According to optB88-vdW//rev-vdW-DF2, an adlayer of atomic O on Ru(10-11) (0.93 nm² cell) (remark: the surface itself rearranges; a forced packing, past saturation) has a mean formation energy per adsorbate (16.2 per nm², against O2(g)) of -2.01 eV.
According to optB88-vdW//rev-vdW-DF2, atomic hydrogen adsorbed as a layer on Si-terminated TaSi2(10-12) (surface cell area 1.53 nm²) (remark: not checked against measurements; the surface itself rearranges) has a mean formation energy per adsorbate (15.7 per nm², against H2(g)) of -0.17 eV, a mean formation energy per adsorbate (17.7 per nm², against H2(g)) of -0.15 eV and a mean formation energy per adsorbate (21.6 per nm², against H2(g)) of -0.09 eV.
At the rev-vdW-DF2 level, the SiH adlayer on the Sc/Si-terminated ScSi(010) surface (c < a < b) (surface cell area 1.16 nm²) (remark: not checked against measurements; lies above a mixture of thinner and denser layers in rev-vdW-DF2) shows a mean formation energy per adsorbate (5.2 per nm², against SiH4(g) and H2(g)) of -0.44 eV.
At the optB88-vdW//rev-vdW-DF2 level, atomic oxygen adsorbed as a layer on Al-terminated Al3Ti(110) (surface cell area 1.4 nm²) (remark: not checked against measurements; lies above a mixture of thinner and denser layers in rev-vdW-DF2) shows a mean formation energy per adsorbate (2.1 per nm², against O2(g)) of -4.46 eV, a mean formation energy per adsorbate (4.3 per nm², against O2(g)) of -4.34 eV and a mean formation energy per adsorbate (6.4 per nm², against O2(g)) of -4.32 eV.
At the rev-vdW-DF2 level, an adlayer of NH on Al-terminated Al3Ta(110) (1.4 nm² cell) (remark: not checked against measurements; the surface itself rearranges) shows a mean formation energy per adsorbate (10.8 per nm², against NH3(g) and H2(g)) of -0.68 eV, a mean formation energy per adsorbate (12.9 per nm², against NH3(g) and H2(g)) of -0.61 eV and a mean formation energy per adsorbate (15.1 per nm², against NH3(g) and H2(g)) of -0.56 eV.
At the r²SCAN+rVV10//rev-vdW-DF2 level, an adlayer of CH3O on Al-terminated γ-TiAl(110) (surface cell area 1.37 nm²) (remark: not checked against measurements; at best metastable in rev-vdW-DF2; may be far too high, as forms that rebuild the surface were set aside; the slab's lower magnetic state isn't used) shows a mean formation energy per adsorbate (17.5 per nm², against CH4(g), H2O(g) and H2(g)) of 1.51 eV.
At the RPBE//rev-vdW-DF2 level, an adlayer of Cp on Pt(111) (surface cell area 1.29 nm²) (remark: not checked against measurements) shows a mean formation energy per adsorbate (0.8 per nm², against CH4(g) and H2(g)) of 5.93 eV, a mean formation energy per adsorbate (1.6 per nm², against CH4(g) and H2(g)) of 6.11 eV, a mean formation energy per adsorbate (2.3 per nm², against CH4(g) and H2(g)) of 6.20 eV and a mean formation energy per adsorbate (3.1 per nm², against CH4(g) and H2(g)) of 6.50 eV.
At the RPBE//rev-vdW-DF2 level, a MeC(NMe)2 adsorbate layer on Rh(111) (1.01 nm² cell, Me-amd: N,N'-dimethylacetamidinate) (remark: not checked against measurements) shows a mean formation energy per adsorbate (1.0 per nm², against CH4(g), NH3(g) and H2(g)) of 5.14 eV, a mean formation energy per adsorbate (2.0 per nm², against CH4(g), NH3(g) and H2(g)) of 5.27 eV, a mean formation energy per adsorbate (3.0 per nm², against CH4(g), NH3(g) and H2(g)) of 5.70 eV and a mean formation energy per adsorbate (4.0 per nm², against CH4(g), NH3(g) and H2(g)) of 6.49 eV.
At the r²SCAN+rVV10//rev-vdW-DF2 level, IrSi(011) (Si termination, axes b < a < c) with a SiH adlayer (surface cell area 1.57 nm²) (remark: not checked against measurements) shows a mean formation energy per adsorbate (0.6 per nm², against SiH4(g) and H2(g)) of -1.03 eV, a mean formation energy per adsorbate (2.5 per nm², against SiH4(g) and H2(g)) of -1.39 eV, a mean formation energy per adsorbate (5.7 per nm², against SiH4(g) and H2(g)) of -1.20 eV, a mean formation energy per adsorbate (6.4 per nm², against SiH4(g) and H2(g)) of -1.11 eV, a mean formation energy per adsorbate (7.6 per nm², against SiH4(g) and H2(g)) of -0.95 eV and a mean formation energy per adsorbate (12.7 per nm², against SiH4(g) and H2(g)) of -0.52 eV.
At the RPBE//rev-vdW-DF2 level, the N(CH3)2 adsorbate layer on the mixed Si–Ti termination of C54 TiSi2(131) (axis convention a < b < c) (surface cell area 1.11 nm²) (remark: not checked against measurements; the surface itself rearranges; a forced packing, past saturation) shows a mean formation energy per adsorbate (7.2 per nm², against CH4(g), NH3(g) and H2(g)) of 3.80 eV.
According to RPBE//rev-vdW-DF2, CH3CH(CH2)CH3/CoAl(110), Al/Co-terminated surface (surface cell area 0.91 nm²) (remark: not checked against measurements) has a mean formation energy per adsorbate (1.1 per nm², against CH4(g) and H2(g)) of 3.37 eV, a mean formation energy per adsorbate (2.2 per nm², against CH4(g) and H2(g)) of 3.39 eV, a mean formation energy per adsorbate (3.3 per nm², against CH4(g) and H2(g)) of 3.57 eV, a mean formation energy per adsorbate (4.4 per nm², against CH4(g) and H2(g)) of 3.74 eV and a mean formation energy per adsorbate (5.5 per nm², against CH4(g) and H2(g)) of 4.58 eV.
At the RPBE//rev-vdW-DF2 level, O adatom layer on the (0001) face of cobalt (surface cell area 0.85 nm²) (remark: not checked against measurements) shows a mean formation energy per adsorbate (1.2 per nm², against O2(g)) of -2.25 eV, a mean formation energy per adsorbate (4.7 per nm², against O2(g)) of -2.23 eV, a mean formation energy per adsorbate (7.1 per nm², against O2(g)) of -2.02 eV, a mean formation energy per adsorbate (9.4 per nm², against O2(g)) of -1.88 eV, a mean formation energy per adsorbate (11.8 per nm², against O2(g)) of -1.71 eV and a mean formation energy per adsorbate (14.1 per nm², against O2(g)) of -1.53 eV.